According to rev-vdW-DF2, CN adsorbed on η2-CuAl(001) terminated by Al and Cu (axes b < c < a) has a shortest bond from adsorbate C to surface Al of 2.06 Å, a shortest bond from adsorbate N to surface Al of 2.01 Å and a C-N bond length within the adsorbate of 1.18 Å.